When Fm-3m LaBi(100) on Cmce Ba5Sb4(100) is calculated with r2SCAN+rVV10, the minimum atom–atom distance between film and substrate is 3.12 angstrom and the interface dipole is -0.348 eV.

We ran r2SCAN+rVV10 on P63/mcm Ta5N6(0001) on R-3m Sb2Te3(0001) and found that its minimum atom–atom distance between film and substrate is 2.78 angstrom and its interface dipole is -0.194 eV.

When TmTl (110) on a cubic BN (110) substrate is calculated with r2SCAN+rVV10, the minimum atom–atom distance between film and substrate is 2.35 angstrom and the interface dipole is -1.25 eV.

When I4/m Nb5Se4(110) on P21/m ZrS3(001) is calculated with r2SCAN+rVV10, the minimum atom–atom distance between film and substrate is 2.50 angstrom and the interface dipole is -1.19 eV.

We ran r2SCAN+rVV10 on HfTe2 (0001) on an InGaAs2 (112) [zincblende (110)] substrate and found that its minimum atom–atom distance between film and substrate is 3.58 angstrom and its interface dipole is 0.00865 eV.

When I4/mmm Pa(101) on Fm-3m CrN(100) is calculated with r2SCAN+rVV10, the minimum atom–atom distance between film and substrate is 2.35 angstrom and the interface dipole is -0.120 eV.

When Fm-3m TaN(100) on R-3m SrZrN2(10-14) is calculated with r2SCAN+rVV10, the minimum atom–atom distance between film and substrate is 1.98 angstrom and the interface dipole is 1.04 eV.

When R-3m PtCoO2(01-12) on F-43m SiC(110) is calculated with r2SCAN+rVV10, the minimum atom–atom distance between film and substrate is 1.72 angstrom and the interface dipole is -0.0574 eV.

We ran r2SCAN+rVV10 on Ag (111) on a ScAlO3 (100) substrate, coincidence cell 3 and found that its minimum atom–atom distance between film and substrate is 2.30 angstrom and its interface dipole is 0.478 eV.

When HoS (100) on a LaCuOSe (102) substrate is calculated with r2SCAN+rVV10, the minimum atom–atom distance between film and substrate is 2.22 angstrom and the interface dipole is -0.0316 eV.

When P63/mmc Zn(0001) on R-3m La2GeI2(0001) is calculated with r2SCAN+rVV10, the minimum atom–atom distance between film and substrate is 3.37 angstrom and the interface dipole is -0.362 eV.

We ran r2SCAN+rVV10 on TiW (110) [bcc (110)] on an Ag2MoO4 (110) substrate and found that its minimum atom–atom distance between film and substrate is 1.92 angstrom and its interface dipole is -0.380 eV.